DFT results

## LuPdIn (No. 189)
PBEsol results
remark: not checked against measurements
Fermi surface area summed over both spins: 20.5 Å⁻²
mean Fermi velocity: 4.89 ×10⁵ m/s
density of states at the Fermi level: 0.708 states/(eV atom)

## the 180° domain wall on (10-10) in wurtzite Al0.870B0.130N, the zigzag inversion boundary IDB*, one random arrangement of 216 sites
PBEsol on r²SCAN+rVV10 geometries results
remark: not checked against measurements
wall energy: 241 mJ/m²
mean barrier for the wall to move one step, held flat: 464 mJ/m²

## gaseous Zr(OEt), name: ethoxozirconium
CCSD(T)//ωB97X-D3(BJ) results
remark: not checked against measurements
vertical ionization energy: 6.11 eV
adiabatic ionization energy: 6.06 eV
vertical electron affinity: 0.21 eV
adiabatic electron affinity: 0.33 eV
anion vertical detachment energy: 0.46 eV

## amorphous-phase InGaZnO4, O atom (bonded to 2 In and 2 Ga; 4.00 Å from the defect) at interstitial H (charge +1; as a hydroxyl; nearest metals Ga at 2.5 Å, In at 2.6 Å, In at 2.7 Å, In at 2.9 Å and Ga at 2.9 Å)
r²SCAN results
remark: such values missed their lab check; a learned potential made the glass; includes a lasting rearrangement of the glass
quadrupole coupling C_Q of ¹⁷O: -1.63 MHz
field-gradient asymmetry η: 0.64

## RhAl(001)/PbTiO3(001)/RhAl(001) capacitor (P4mm film, Rh-terminated electrodes) under short-circuit boundary conditions, 16 cation planes thick, ending in TiO2 below and PbO above, CsCl-type RhAl strained to fit the film, abrupt single-domain model
RPBE on r²SCAN+rVV10 geometries results
remark: not checked against measurements; the electrode is strained by up to 7.8%; carriers spilled into the film in r2SCAN+rVV10, so barriers and fields reflect a pinned band edge, not the interface; such voltages were far off in lab checks, mostly with the wrong sign
built-in voltage (top electron barrier minus bottom, at zero displacement field): 0.46 V

## splitting of CH2NC* into co-products CH2* and CN* on the (110) face of molybdenum
RPBE//rev-vdW-DF2 results
remark: not checked against measurements
reaction energy (each species adsorbed separately): -1.15 eV

## a Si dangling bond (backed by three N) near the interface of Si3N4 on the polar faces of GaN, 5.1 Å into the amorphous Si3N4 from interface 2, the N face, (000-1), of GaN against Si3N4, total charge +1, reaction: Si-H + H on an anion → bare Si + H2
r²SCAN results
remark: one path at one site in one model; the H2 is bound to the site; not checked against measurements
forward barrier: 1.98 eV
reverse barrier: 0.03 eV
reaction energy (final less initial state): 1.95 eV

## clean (0001) surface of ruthenium, reaction BuCN → C5H8N* + H* (by C-H scission; BuCN = pentanenitrile), 1.01 nm² cell, gas at 10 Pa
transition-state theory on r²SCAN+rVV10 results
remark: this method missed its lab check on sticking probabilities
Arrhenius activation energy of the reaction from the adsorbed state (250 °C): 0.62 eV
log10 of the prefactor of the reaction from the adsorbed state in s⁻¹ (250 °C): 12.8
log10 of the rate constant of the reaction from the adsorbed state in s⁻¹ (250 °C): 6.8
log10 of the reverse rate constant in s⁻¹ (250 °C): 7.3
log10 of the reaction probability per collision (250 °C): 0.0

## zinc blende cadmium monosulfide (No. 216), C on the Cd site
r²SCAN results
unpaired electrons (charge +2): 0.0
unpaired electrons (charge +1): 1
unpaired electrons (charge 0): 0.0
local moment on the C atom (charge +1, in its PAW sphere): 0.40 μB

## one Ru atom on free-standing graphene with a six-atom hole (one ring) whose 6 rim atoms are replaced by N
RPBE on r²SCAN+rVV10 geometries results
remark: the same calculation in r2SCAN+rVV10 missed its lab check
binding energy (at its deepest site, against the free atom, positive if bound): 4.10 eV
energy relative to an adatom on the pristine sheet (at its deepest site): -3.18 eV

## free-standing (001) slab of polar orthorhombic (Pca21) HfO2 with 8 cation layers, polar axis c, with 2 H2O taken up on each face per 26 Å² cell, faces named by its polarization as cut
r²SCAN on r²SCAN+rVV10 geometries results
remark: not checked against measurements
energy of the crystal that it was cut from relative to the bulk monoclinic (P21/c) phase: 61.7 meV per cation

## distorted form of the adsorbate-free c-TaN(100) surface, F atom (bonded to Ta of the surface; one of 4 alike) of reacted SF6 (split into F2S (on Ta) and 4 × F (on Ta)), coverage 0.65 per nm²
r²SCAN+rVV10 results
remark: the thin slab distorts; the surface is metastable, as it has a lower form; other products may be lower
bond length F-Ta (to the surface): 1.90 Å
height above the adsorbate-free surface's top heavy atom: 1.4 Å

## the reaction Ti(CH3CH(CH3)OH)(CH3CH(CH3)O)3N* → Ti(CH3CH(CH3)O)3N* + CH3CH(CH3)OH* on N/Ti-terminated TiN(100)
optB88-vdW//rev-vdW-DF2 results
remark: this method puts whole depositions too far uphill
reaction energy (each species adsorbed separately): 0.15 eV

## 4H-carborundum, Mg on the C site, 4H polytype, quasi-cubic (k) C site, neutral, Mg relaxed off the site, like an interstitial beside a vacancy
r²SCAN results
distance from Mg to C (the nearest C among the neighbors of Mg and of its starting site): 2.09 Å
stretching force constant between Mg and C (the nearest C among the neighbors of Mg and of its starting site): 6.0 eV/Å²
distance from Mg to C (the 2nd to 3rd nearest C among the neighbors of Mg and of its starting site): 2.11 Å
stretching force constant between Mg and C (the 2nd to 3rd nearest C among the neighbors of Mg and of its starting site): 5.3 eV/Å²
distance from Mg to Si (the 2 nearest Si among the neighbors of Mg and of its starting site): 2.26 Å
stretching force constant between Mg and Si (the 2 nearest Si among the neighbors of Mg and of its starting site): 12.2 eV/Å²

## a-InGaO (In:Ga = 3:1), O atom (neighbours In at 2.06 Å (which has 4 O), In at 2.14 Å (5 O), In at 2.30 Å (6 O), In at 2.41 Å (6 O); 2.82 Å from the defect) at an O vacancy (charge +1; the missing O was bonded to 3 In; nearest metals In at 2.1 Å, In at 2.3 Å, In at 2.4 Å, In at 2.8 Å and Ga at 3.7 Å)
LAK on r²SCAN geometries results
remark: not checked against measurements; a learned potential made the glass; it may ionize in a larger cell; this form is never the stable one in HSE06
isotropic ¹⁷O hyperfine coupling: -71.0 MHz
principal ¹⁷O hyperfine value (smallest in size): -60.0 MHz
principal ¹⁷O hyperfine value (middle in size): -60.0 MHz
principal ¹⁷O hyperfine value (largest in size): -94.0 MHz

## reaction Co(iPr-dad)2(g) + 2 SiH3N(CH3)2(g) → CoSi2(s) + 2 HN(CH3)2(g) + 10/3 CH3CCH(g) + 2 CH3CN(g) + C2H4(g) + 19/3 H2(g) + N2(g), iPr-dad: 1,4-diisopropyl-1,4-diazabutadiene
RPBE//rev-vdW-DF2 results
remark: this method missed its lab check, putting depositions too far uphill
electronic reaction energy: 6.82 eV
reaction free energy with each gas at 1 bar (200 °C): -3.62 eV
reaction free energy with each gas at 1 bar (300 °C): -5.48 eV
reaction free energy with each gas at 1 bar (400 °C): -7.35 eV